Computed values

formula	space group	case	functional	volume occupied by a single inserted Cu atom [Å^3]	net cell magnetic moment change ΔM for one added Cu atom [Bohr magnetons]
monoclinic Mo2V2O11	Cc, #9	Cu interstitial	r²SCAN	23.5	1.08